Computed values

Sc2H2IBr3 (P3m1); r2SCAN+D3(BJ) (remark: doubtful: two programs disagree under rev-vdW-DF2); harmonic average of the effective mass of holes over crystal directions 1.238 m_0
Cs3NbSe2Te2 (Fmm2); PET-OMat-S (machine-learned potential); lowest zone-centre optic mode frequency (negative when imaginary) 22.59 1/cm